Calculated properties

According to optB88-vdW, ScInRb2S4 (space group P2/m, No. 10) has a calculated band-gap energy of 1.34 eV. At the r2SCAN+rVV10 level, TiTaNbC3 (space group P-3m1) shows an average DOS within approximately ±0.4 eV of the Fermi level of 0.304 states/eV per atom.